Calculated properties

## D022 TaAl3 [I4/mmm], La substituting for Ta, 1 in 9
WC results
density of states within about 0.4 eV of the Fermi level: 0.238 states/eV per atom

## InHf2Ba3O9 [P-3m1], Sr replacing Ba (site 1 of 2), 1/6 substitution
LDA results
density of states within about 0.4 eV of the Fermi level: 0.719 states/eV per atom

## Zr2CoNi3Ge3 [Amm2]
MGGAC results
density of states within about 0.4 eV of the Fermi level: 0.623 states/eV per atom

## Co4Y2Si3P [P4mm]
HSE06 results
density of states within about 0.4 eV of the Fermi level: 0.299 states/eV per atom
largest spin moment on one atom: 0.905 μB